DFT results

r²SCAN+rVV10 predicts that a Si dangling bond back-bonded to three O atoms near the Si(001)/SiO2 interface, model 3 (3.6 Å into the amorphous SiO2 from interface 2, total charge 0, reaction: Si• + H2S → Si-SH + H) (remark: one path at one site in one model; not checked against measurements) has an energy barrier from the initial state to the transition state of 0.15 eV, an activation energy for the reverse reaction, E_a,r of 0.08 eV and a reaction energy, ΔE of 0.06 eV.

HISS predicts that a near-interface Si dangling bond with three C neighbours in SiO2 on the polar 4H-SiC surfaces (0.8 Å into the 4H-SiC from interface 1, the Si face, (0001), of 4H-SiC against SiO2, total charge 0, reaction: Si-F + H2O → Si-OH + HF) (remark: one path at one site in one model; the bonds that change differ from those named; not checked against measurements) has an energy barrier from the initial state to the transition state of 2.83 eV, an activation energy for the reverse reaction, E_a,r of 2.40 eV and a reaction energy, ΔE of 0.43 eV.

HSE06 hybrid DFT gives a Ge dangling bond with mixed back-bonding (two Si, one Ge) near SiO2-covered relaxed Si0.5Ge0.5(001) (0.9 Å into the Si0.5Ge0.5 from interface 1, total charge 0, reaction: Ge-H → bare Ge + H in a nearby bond) (remark: one path at one site in one model; this method missed its lab check) an energy barrier from the initial state to the transition state of 2.19 eV.